{"compound": "monoclinic TaNb2Mo2W6", "space_group": "Cm", "system": "-2% equibiaxial strain in (100)", "method": "hybrid DFT (HSE06)", "near-Fermi-level density of states (DOS, window half-width ≈ 0.4 eV) [states/eV per atom]": 0.354, "strain energy per atom [meV per atom]": 21.48, "mean in-plane normal stress in the tension-positive convention [GPa]": -10.73}
{"compound": "orthorhombic SrRh2SiGe", "space_group": "Fmm2", "system": "Fmm2 ordering", "method": "MACE-MPA-0 (machine-learned potential)", "formation energy from the elements [eV per atom]": -0.87}